| formula | symmetry | system | theory | remark | result |
|---|---|---|---|---|---|
| monoclinic HfO2(001) on amorphous SiO2 | - | O atom (bonded to 1 H at 0.97 Å and 2 Hf at 2.00 to 2.30 Å; bonded to the added H; 0.2 Å into the monoclinic HfO2 from the interface) at interstitial H (charge +1; 0.5 Å into the amorphous SiO2 from the interface) in a stack | PBEsol ΔSCF on HSE06 geometries | atoms' shifts narrowly missed their lab check; one small model of the interface | EB(O 1s) − mean EB(O 1s, interior of defect-free monoclinic HfO2) 1.99 eV; initial-state O 1s binding-energy shift with respect to the mean peak position inside the monoclinic HfO2 without the defect 1.11 eV; core-hole screening contribution to the O 1s binding energy shift, referenced to the average over interior sites of defect-free m-HfO2 0.88 eV |
| a-Ga-Zn-O (cation ratio Ga:Zn = 2:1) | - | O atom (neighbours Ga at 1.85 Å (which has 4 O), Zn at 1.91 Å (5 O), Zn at 1.96 Å (4 O); 2.95 Å from the defect) at interstitial H (charge -1; as H on metal; nearest metals Ga at 1.7 Å, Zn at 1.8 Å, Ga at 2.2 Å, Zn at 3.0 Å and Ga at 3.1 Å) | LAK ΔSCF on r2SCAN geometries | not checked against measurements; a learned potential made the glass; usually not the lowest form at this charge; without the cell's charged background, about 0.2 eV higher per unit of positive charge | ΔBE(O 1s) relative to the O mean in the defect-free film -0.75 eV |
| MgO | Fm-3m | Li on Mg's site, charge -1, atom: O with 5 Mg at 2.04 to 2.07 Å and 1 Li at 2.16 Å, 2.2 Å from the defect | HSE06 ΔSCF on r2SCAN geometries | such values missed their lab check | O 1s XPS chemical shift relative to the defect-free host -0.75 eV |
| hydroxylated (-111) facet of m-HfO2 bearing 2.3 terminal and 2.3 bridging OH groups plus 2.3 adsorbed H2O per nm² | - | O atom (in C5HF6O2; bonded to C; accepting 2 H bonds from O) of reacted hexafluoroacetylacetone (enol) (split into C5HF6O2 (on Hf) and H (on O)), adsorbed at an areal density of 0.76/nm² | PBEsol ΔSCF on r2SCAN+rVV10 geometries | not checked against measurements; other products may be lower | core-level O 1s binding-energy shift relative to O bonded to C in gaseous Hhfac -2.09 eV |
| a-Al2O3 on a-In3GaZn2O8 | - | O atom (bonded to 3 Al at 1.76 to 1.79 Å; 1.4 Å into the amorphous Al2O3 from the interface) in a stack | r2SCAN ΔSCF on HSE06 geometries | atoms' shifts narrowly missed their lab check; one small model of the interface | O 1s XPS peak shift towards higher binding energy from the average position inside the amorphous Al2O3 0.68 eV |
| hydroxylated hexagonal La2O3(0001) surface at a coverage of 10.0 OH nm⁻² | - | surface O atom (bonded to 2 H and 2 La; donating an H bond to F, donating an H bond to O; 0.2 Å above the adsorbate-free surface's top heavy atom) beside intact adsorbed MoF6, adsorbed at an areal density of 0.83/nm² | r2SCAN ΔSCF on r2SCAN+rVV10 geometries | its lab check passed, but had no case like this; one of several forms of this termination; the surface is metastable, as it has a lower form; the substrate's O line converged slowly; a bond of the surface opens; a little less sure, as it converged slowly | O 1s relative binding energy (substrate line set to zero) 4.35 eV; screening component of the substrate-referenced oxygen 1s binding-energy shift 2.01 eV |
| HfO2 on Si(001) with an interfacial SiO2 layer | - | O atom (bonded to 2 Si at 1.60 to 1.65 Å with an angle of 154°; 2.5 Å from the defect's centre; at the Si/SiO2 interface at the channel's upper face) at interstitial H (charge +1; 0.9 Å into the Si from the Si/SiO2 interface at the channel's upper face) in a stack | HSE06 ΔSCF | atoms' shifts narrowly missed their lab check; one small model of the interface | ΔBE of O 1s (reference: mean line inside the a-SiO2 on top of the channel, defect absent) -0.06 eV |
| a-In-Zn-O (cation ratio In:Zn = 5:1) | - | O atom (neighbours Zn at 2.00 Å (which has 4 O), In at 2.03 Å (5 O), In at 2.23 Å (6 O), In at 2.39 Å (6 O); 2.11 Å from the defect) at an O vacancy (charge +2; the missing O was bonded to 4 In; nearest metals In at 1.8 Å, In at 2.4 Å, In at 2.9 Å, In at 3.0 Å and Zn at 3.2 Å) | HSE06 ΔSCF on r2SCAN geometries | not checked against measurements; a learned potential made the glass; without the cell's charged background, about 0.2 eV higher per unit of positive charge | ΔBE(O 1s) relative to the O mean in the defect-free film 0.28 eV |
| amorphous indium gallium zinc oxide with an atomic ratio of In:Ga:Zn = 2:3:1 | - | O atom (of a hydroxyl; neighbours In at 2.22 Å (which has 6 O), In at 2.23 Å (6 O), In at 2.27 Å (6 O); H at 0.989 Å; 0.99 Å from the defect) at interstitial H (charge -1; as a hydroxyl; nearest metals In at 2.6 Å, In at 2.7 Å, In at 2.7 Å, In at 2.8 Å and In at 2.9 Å) | LAK ΔSCF on r2SCAN geometries | a learned potential made the glass; it may ionize in a larger cell; metals trap two of the electrons, and in HSE06 such forms are almost never as stable as charge +1; includes a lasting rearrangement of the glass; without the cell's charged background, about 0.2 eV higher per unit of positive charge | ΔBE(O 1s) relative to the O mean in the defect-free film 0.70 eV |
| TiN(111), with a full layer of NH in the places of the next N | - | O atom (bonded to 2 O, and to Ti of the surface) of intact adsorbed O3, coverage 1.08 per nm² | r2SCAN ΔSCF on r2SCAN+rVV10 geometries | not checked against measurements; an idealized termination; at best metastable, as a reacted form is lower; a bond of the surface opens | core-level O 1s binding-energy shift (relative to O bonded to 2 O in gaseous O3, after adding the adsorbate-free surface's work function) -10.80 eV; initial-state part of the O 1s shift (relative to O bonded to 2 O in gaseous O3, after adding the adsorbate-free surface's work function) -6.23 eV; final-state (screening) part of the O 1s shift (relative to O bonded to 2 O in gaseous O3, after adding the adsorbate-free surface's work function) -4.57 eV |
| a-In-Ga-O (cation ratio In:Ga = 2:1) | - | O atom (neighbours In at 2.08 Å (which has 5 O), In at 2.09 Å (5 O), In at 2.24 Å (6 O); 2.63 Å from the defect) at an O vacancy (charge +2; the missing O was bonded to 2 In and 1 Ga; nearest metals Ga at 2.1 Å, In at 2.3 Å, In at 2.4 Å, In at 3.4 Å and In at 3.6 Å) | r2SCAN ΔSCF | not checked against measurements; a learned potential made the glass; without the cell's charged background, about 0.2 eV higher per unit of positive charge | ΔBE(O 1s) relative to the O mean in the defect-free film -0.17 eV |
| amorphous In-Ga-Zn oxide (In:Ga:Zn = 2:1:2) | - | random atom, defect-free | LAK ΔSCF on r2SCAN geometries | not checked against measurements; a learned potential made the glass | average O 1s BE shift for the 3 sites with 2 In and 2 Ga nearest neighbors (vs. the O mean in the defect-free film) 0.26 eV; mean shift in O 1s core-electron binding energy (ΔCEBE) across the 5 sites whose first coordination shell is 2 In, 1 Ga and 1 Zn, measured from the O average in the defect-free film 0.10 eV; average O 1s BE shift for the 8 sites with 2 In and 2 Zn nearest neighbors (vs. the O mean in the defect-free film) -0.10 eV; average O 1s BE shift for the 7 sites with 3 In and 1 Zn nearest neighbors (vs. the O mean in the defect-free film) -0.06 eV; mean shift in O 1s core-electron binding energy (ΔCEBE) across the 6 sites whose first coordination shell is 1 In, 1 Ga and 1 Zn, measured from the O average in the defect-free film -0.14 eV; mean shift in O 1s core-electron binding energy (ΔCEBE) across the 3 sites whose first coordination shell is 1 In, 1 Ga and 2 Zn, measured from the O average in the defect-free film 0.13 eV |
| ordered Hf0.5Zr0.5O2 | Pc | pair made of tantalum substituting for hafnium and lanthanum substituting for hafnium, polar orthorhombic phase, Hf and Zr in alternate (001) planes, charge 0, atom: O with 1 Zr at 2.02 Å, 1 Hf at 2.05 Å and 1 La at 2.22 Å, 2.2 Å from the defect | r2SCAN ΔSCF | such values missed their lab check | O 1s binding energy shift with respect to the corresponding site in the pristine bulk -0.27 eV; O 1s XPS chemical shift vs. the mean of all oxygen sites in the defect-free crystal -0.49 eV; initial-state component of the oxygen 1s XPS chemical shift, referenced to the same crystallographic site in the defect-free host -0.30 eV; screening contribution to the O 1s binding-energy shift with respect to the corresponding site in the pristine crystal 0.03 eV |
| bare GaAs(110) | - | O atom (bonded to C, and to Ga of the surface) of intact adsorbed HCOOH, coverage 0.74 per nm² | r2SCAN ΔSCF on r2SCAN+rVV10 geometries | not checked against measurements; less sure, as electrons probably drifted into a level that the hole pulls down | ΔBE(O 1s) vs. O bonded to C in HCOOH(g) -0.97 eV; screening contribution to the O 1s binding energy shift with respect to O bound to C in gaseous HCOOH -2.80 eV |
| bare θ-TaN(0001), ending in Ta | - | O atom (in C5HF6O2; bonded to C, and to 3 Ta of the surface; one of 2 alike) of reacted hexafluoroacetylacetone (enol) (split into C5HF6O2 (on Ta) and H (on Ta)), coverage 1.12 per nm² | RPBE ΔSCF on r2SCAN+rVV10 geometries | not checked against measurements; the surface is metastable, as it has a lower form; other products may be lower | core-level O 1s binding-energy shift (relative to O bonded to C in gaseous Hhfac, after adding the adsorbate-free surface's work function) -1.19 eV |
| α-Al2O3 | R-3c | Re on Al's site, charge +4, atom: O with 1 Re at 1.82 Å and 3 Al at 1.96 to 2.21 Å, 1.8 Å from the defect | r2SCAN ΔSCF | such values missed their lab check; less sure, as charge may have moved towards the hole | O 1s XPS chemical shift relative to the defect-free host 2.76 eV; core-hole screening component of the oxygen 1s XPS chemical shift vs. the defect-free crystal -1.51 eV |
| amorphous indium gallium zinc oxide with an atomic ratio of In:Ga:Zn = 3:1:1 | - | O atom (of a hydroxyl; neighbours In at 2.17 Å (which has 6 O), In at 2.23 Å (5 O); H at 0.986 Å; 0.99 Å from the defect) at interstitial H (charge -1; as a hydroxyl; nearest metals In at 2.7 Å, In at 2.7 Å, In at 2.7 Å, In at 2.8 Å and Ga at 3.1 Å) | HSE06 ΔSCF on r2SCAN geometries | a learned potential made the glass; metals trap two of the electrons, and in HSE06 such forms are almost never as stable as charge +1; includes a lasting rearrangement of the glass; without the cell's charged background, about 0.2 eV higher per unit of positive charge | ΔBE(O 1s) relative to the O mean in the defect-free film 0.78 eV |
| W(110)/a-SiO2/W(110) (+1.8 O/nm²) | - | O atom (bonded to 1 Si at 1.64 Å and 2 W at 2.05 to 2.24 Å; 2.1 Å from the defect's centre; 1.3 Å outside the electrode's outer plane) at a W vacancy (in the electrode's outer plane) in a stack | r2SCAN ΔSCF | atoms' shifts narrowly missed their lab check; one small model of the interface; the stack has a lower, rebuilt form; the shift's zero is unsure by a few tenths of an eV | O 1s core-level shift (CLS) referenced to the average binding energy 3 to 5.5 Å from the metal in amorphous SiO2 with the defect absent -1.02 eV |
| Hf0.5Zr0.5O2 on Si(001) with an interfacial SiO2 layer | - | O atom (bonded to 3 Zr at 2.02 to 2.45 Å and 1 Hf at 2.22 Å; 2.3 Å from the defect's centre; 2.7 Å into the amorphous Hf0.5Zr0.5O2 from the SiO2/Hf0.5Zr0.5O2 interface nearest the channel's lower face) at an O vacancy (charge +2; 0.9 Å into the amorphous Hf0.5Zr0.5O2 from the SiO2/Hf0.5Zr0.5O2 interface nearest the channel's lower face) in a stack | PBEsol ΔSCF on HSE06 geometries | atoms' shifts narrowly missed their lab check; one small model of the interface; includes a wider rearrangement of the stack; atoms move off their sites; without the defect, a final state kept from drawing electrons into an empty level; a final state kept from drawing electrons into an empty level | O 1s core-level shift relative to the same atom in the defect-free structure 0.22 eV; O 1s binding-energy shift excluding final-state screening, vs. the same atom with no defect 0.28 eV; core-hole screening contribution to the O 1s shift with respect to the same atom in the absence of the defect -0.06 eV |
| SiO2 on a 4H-SiC(1-100) substrate | - | O atom (bonded to 1 C at 1.44 Å and 1 Si at 1.62 Å with an angle of 122°; 2.6 Å from the defect's centre; 1.0 Å into the amorphous SiO2 from the interface) at a Si dangling bond (backed by three C) (charge 0; spin moment 1 μB; 0.4 Å into the 4H-SiC from the interface) in a stack | HSE06 ΔSCF | atoms' shifts narrowly missed their lab check; one small model of the interface; the mean of any spin-split line | O 1s core-level shift relative to the same atom in the defect-free structure -0.11 eV |
| bare (100)-oriented copper surface | - | O atom (bonded to O, and to 2 Cu of the surface; one of 2 alike) of intact adsorbed O3, adsorbed at an areal density of 0.99/nm² | RPBE ΔSCF on r2SCAN+rVV10 geometries | not checked against measurements; at best metastable, as a reacted form is lower | O 1s XPS BE shift (ref. O bonded to O in O3 gas, adsorbate-free surface WF added) -6.32 eV |
| bare (110)-oriented tantalum surface | - | O atom (bonded to C, and to 3 Ta of the surface; one of 4 alike) of intact adsorbed Mo(CO)6, adsorbed at an areal density of 0.81/nm² | RPBE ΔSCF on r2SCAN+rVV10 geometries | not checked against measurements | O 1s XPS chemical shift (work function of the adsorbate-free surface added) from O bound to C in gas-phase molybdenum hexacarbonyl -2.70 eV |
| a-Ga-Zn-O (cation ratio Ga:Zn = 1:1) | - | O atom (neighbours Ga at 1.77 Å (which has 4 O), Zn at 1.97 Å (3 O), Zn at 2.01 Å (5 O); 2.84 Å from the defect) at interstitial H (charge -1; as H on metal; nearest metals Zn at 1.7 Å, Zn at 1.7 Å, Zn at 3.2 Å, Ga at 3.3 Å and Ga at 3.3 Å) | r2SCAN ΔSCF | not checked against measurements; a learned potential made the glass; usually not the lowest form at this charge; without the cell's charged background, about 0.2 eV higher per unit of positive charge | ΔBE(O 1s) relative to the O mean in the defect-free film -1.37 eV |
| amorphous indium gallium zinc oxide with an atomic ratio of In:Ga:Zn = 1:3:2 | - | O atom (neighbours Ga at 1.82 Å (which has 4 O), Ga at 1.88 Å (4 O), Zn at 1.96 Å (3 O); 2.97 Å from the defect) at an O vacancy (charge 0; the missing O was bonded to 1 In and 2 Zn; nearest metals Zn at 1.8 Å, In at 1.8 Å, Zn at 1.8 Å, In at 3.4 Å and In at 3.4 Å) | r2SCAN ΔSCF | not checked against measurements; a learned potential made the glass | ΔBE(O 1s) relative to the O mean in the defect-free film 0.22 eV |
| gaseous nitric acid (HNO3) | - | O atom (bonded to H and N), free molecule | all-electron r2SCAN ΔSCF on r2SCAN+rVV10 geometries | - | O 1s CLS relative to O coordinated to 2 H in an isolated H2O molecule 1.28 eV |
| Si4O5N2 on Si(001) | - | O atom (bonded to 2 Si at 1.62 to 1.64 Å with an angle of 136°; 2.7 Å from the defect's centre; 0.1 Å into the Si from the interface) at interstitial O (charge 0; 0.5 Å into the Si from the interface) in a stack | PBEsol ΔSCF on HSE06 geometries | atoms' shifts narrowly missed their lab check; one small model of the interface | O 1s core-level shift relative to the same atom in the defect-free structure 0.24 eV; O 1s binding-energy shift excluding final-state screening, vs. the same atom with no defect 0.06 eV; core-hole screening contribution to the O 1s shift with respect to the same atom in the absence of the defect 0.18 eV |
| amorphous indium gallium zinc oxide with an atomic ratio of In:Ga:Zn = 4:2:3 | - | O atom (neighbours Ga at 2.04 Å (which has 5 O), Zn at 2.06 Å (4 O), In at 2.11 Å (4 O), In at 2.26 Å (6 O); 2.77 Å from the defect) at an O vacancy (charge +2; the missing O was bonded to 1 In, 1 Ga and 1 Zn; nearest metals In at 2.3 Å, Zn at 2.7 Å, Zn at 2.7 Å, Ga at 3.2 Å and Ga at 3.4 Å) | LAK ΔSCF on r2SCAN geometries | not checked against measurements; a learned potential made the glass; includes a lasting rearrangement of the glass; without the cell's charged background, about 0.2 eV higher per unit of positive charge | ΔBE(O 1s) relative to the O mean in the defect-free film 0.12 eV |
| a-Ga-Zn-O (cation ratio Ga:Zn = 5:1) | - | O atom (neighbours Ga at 1.86 Å (which has 4 O), Ga at 1.86 Å (4 O), Ga at 1.90 Å (4 O)), sample 7, generated by quenching, no defect introduced | LAK ΔSCF on r2SCAN geometries | not checked against measurements; a learned potential made the glass | ΔBE(O 1s) relative to the O mean in the defect-free film 0.20 eV |
| SiO2 on (1-100)-oriented GaN | - | O atom (bonded to 3 Si at 1.78 to 1.82 Å; 4.5 Å from the defect's centre; 5.6 Å into the amorphous SiO2 from the interface) at an O vacancy (charge +2; 4.3 Å into the amorphous SiO2 from the interface) in a stack | PBEsol ΔSCF on HSE06 geometries | atoms' shifts narrowly missed their lab check; one small model of the interface; not converged with the cell's size | O 1s chemical shift from the average binding energy in the bulk-like region of the amorphous SiO2 in the absence of the defect 2.75 eV; initial-state part of ΔEB(O 1s) w.r.t. the mean EB of interior sites in amorphous SiO2 with the defect absent 3.35 eV |
| bare, unpassivated (001) surface of the C54 polymorph of TiSi2 | - | O atom (bonded to C and Si, and to Ti of the surface) of intact adsorbed SiMe3(OMe), adsorbed at an areal density of 0.64/nm² | r2SCAN ΔSCF on r2SCAN+rVV10 geometries | not checked against measurements; the thin slab distorts; the surface is metastable, as it has a lower form; at best metastable, as a reacted form is lower; a bond of the surface opens | core-level O 1s binding-energy shift (relative to O bonded to C and Si in gaseous SiMe3(OMe), after adding the adsorbate-free surface's work function) -0.16 eV; initial-state part of the O 1s shift (relative to O bonded to C and Si in gaseous SiMe3(OMe), after adding the adsorbate-free surface's work function) 2.16 eV; final-state (screening) part of the O 1s shift (relative to O bonded to C and Si in gaseous SiMe3(OMe), after adding the adsorbate-free surface's work function) -2.32 eV |
| amorphous In-Ga-Zn oxide (In:Ga:Zn = 1:3:6) | - | O atom (neighbours Ga at 1.90 Å (which has 5 O), Zn at 1.91 Å (3 O), Zn at 2.08 Å (5 O), In at 2.63 Å (7 O); 2.97 Å from the defect) at interstitial H (charge -1; as H on metal; nearest metals Zn at 1.6 Å, Zn at 1.8 Å, Ga at 2.5 Å, Zn at 3.1 Å and In at 3.2 Å) | r2SCAN ΔSCF | not checked against measurements; a learned potential made the glass; usually not the lowest form at this charge; without the cell's charged background, about 0.2 eV higher per unit of positive charge | ΔBE(O 1s) relative to the O mean in the defect-free film -0.77 eV |
| amorphous In-Ga oxide (In:Ga = 1:2) | - | O atom (neighbours Ga at 1.88 Å (which has 4 O), Ga at 1.93 Å (4 O), In at 2.12 Å (6 O); 2.1 Å from the defect) at an O vacancy (charge +2; the missing O was bonded to 3 In and 1 Ga; nearest metals Ga at 2.3 Å, In at 2.3 Å, In at 2.4 Å, In at 2.7 Å and Ga at 2.9 Å) | HSE06 ΔSCF on r2SCAN geometries | not checked against measurements; a learned potential made the glass; without the cell's charged background, about 0.2 eV higher per unit of positive charge | ΔBE(O 1s) relative to the O mean in the defect-free film 0.62 eV |